Computed values

Calculations on LaAtCl2 [P21/m] with HSE06 yield a calculated band gap of 3.55 eV.
Calculations on Sn₂AlInSr₃ [Imm2, No. 44] with r2SCAN yield a daylight through a 10 nm film of 24 %, a width of hyperbolic range of 0.47 eV and a mean interband ε2 from 800 to 2500 nm of 8.6.
Calculations on CuRb₃S₂ [R3̄c, No. 167] with r2SCAN+rVV10 yield a field gradient Vzz (Rb) of -3.40 ×10²¹ V/m², a field gradient's asymmetry (Rb) of 0.87, a quadrupole coupling size (Rb) of 11.0 MHz, a highest NQR line (Rb) of 6.15 MHz, a field gradient Vzz (Cu) of -11.2 ×10²¹ V/m² and a field gradient's asymmetry (Cu) of 0.00.
With r2SCAN, we obtain for Sr10InRu4O20 [I4/m] an electrons per atom (filled shells, In 5s) of 0.5, a band centre from the Fermi level (filled shells, In 5s) of -7.23 eV, an electrons per atom (filled shells, In 5p) of 0.7, a band centre from the Fermi level (filled shells, In 5p) of -5.10 eV, an electrons per atom (filled shells, Ru 4d) of 5.8 and a band centre from the Fermi level (filled shells, Ru 4d) of -4.39 eV.
Calculations on Mg2TiZn6 [P6/mmm] with r2SCAN yield a plasma frequency of 4.79 eV, a rms Fermi velocity of 6.66 ×10⁵ m/s, a resistivity times mean free path of 15.3 ×10⁻¹⁶ Ω m², a lowest plasma frequency of 4.78 eV, a highest plasma frequency of 4.81 eV and a resistivity times mean free path along best axis of 13.8 ×10⁻¹⁶ Ω m².
Calculations on Ba4TbPd3O12 [C2/m] with HSE06 (remark: 4f moments left out) yield a sizes of the largest moments within atomic spheres (O) of 0.16 μB and a sizes of the largest moments within atomic spheres (Pd) of 0.12 μB.
Calculations on Sc2Pt3Al5 [Cmc21] with r2SCAN (remark: metallic, and in good metals electrons carry most of the heat) yield a bulk over shear modulus of 2.85, a longitudinal sound speed of 4.94 km/s, a transverse sound speed of 2.42 km/s, a mean sound speed of 2.71 km/s, a Debye temperature of 315 K and a minimum lattice thermal conductivity of 0.83 W/(m K).
Calculations on CuAcRbO₃ [C2/m, No. 12] with r2SCAN+U yield a volume of 17.3 Å³/atom.
Calculations on PbRa₃S₄ [Pmmm, No. 47] with r2SCAN shifted to the HSE06 gap + spin-orbit coupling yield a refractive index at long wavelengths of 2.43, an electronic permittivity of 5.89, a refractive index at 589 nm of 2.77, a birefringence at long wavelengths of 0.126, a birefringence at 589 nm of 0.435 and an onset of direct absorption at 1 per μm of 2.31 eV.
With r2SCAN, we obtain for Zn₄ZrY [Pmmm, No. 47] an electrons per atom (filled shells, Y 4d) of 2.7, a band centre from the Fermi level (filled shells, Y 4d) of -1.95 eV, an electrons per atom (filled shells, Zr 4d) of 3.6, a band centre from the Fermi level (filled shells, Zr 4d) of -1.54 eV, an electrons per atom (filled shells, Zn 3d) of 9.9 and a band centre from the Fermi level (filled shells, Zn 3d) of -7.19 eV.
Calculations on Pd₂RuNb [P4/mmm, No. 123] with r2SCAN yield a plasma frequency of 4.61 eV, a rms Fermi velocity of 3.74 ×10⁵ m/s, a resistivity times mean free path of 10.2 ×10⁻¹⁶ Ω m², a lowest plasma frequency of 3.98 eV, a highest plasma frequency of 5.66 eV and a resistivity times mean free path along best axis of 6.28 ×10⁻¹⁶ Ω m².
Calculations on strontium iodate [P1̄, No. 2] with r2SCAN yield an elastic constant (C11) of 64.3 GPa, an elastic constant (C12) of 22.2 GPa, an elastic constant (C13) of 23.4 GPa, an elastic constant (C22) of 68.6 GPa, an elastic constant (C23) of 18.6 GPa and an elastic constant (C33) of 79.8 GPa.